Computed values

With r2SCAN meta-GGA, we obtain for Fe5Co2Al7 in C2/m a B0 of 132 GPa.

Calculations on Cu3(PO4)2 in P21/c with r2SCAN meta-GGA yield a B0 of 127 GPa.

With r2SCAN meta-GGA, we obtain for Co3Ni20B6 in Fm-3m a B0 of 240 GPa.

With r2SCAN+U, we obtain for V3O5 in Cc a B0 of 207 GPa. Experimentally, V3O5 (phase not stated) has a bulk modulus of 269 GPa (single crystal, isothermal, linear P-V fit to 5.5 GPa, static compression).

Calculations on RbPO3 in P21/c with r2SCAN meta-GGA yield a B0 of 29 GPa.

With r2SCAN meta-GGA, we obtain for Li3BP2O8 in C2/c a B0 of 66 GPa.

Calculations on SrAu2S2 in I41/amd with r2SCAN meta-GGA yield a B0 of 42 GPa.

Calculations on AcRhO3 in Pm-3m with r2SCAN meta-GGA yield a B0 of 195 GPa.

Calculations on Os2HfGe in Fm-3m with r2SCAN+rVV10 yield a B0 of 261 GPa.

Calculations on Ta5AuC4 in P63/mmc with r2SCAN meta-GGA yield a B0 of 280 GPa.

Calculations on CoFe3In3SnO12 in Cmc21 with r2SCAN+U yield a B0 of 176 GPa.

With r2SCAN meta-GGA, we obtain for BaLa2SnTe2 in Pmmn a B0 of 42 GPa.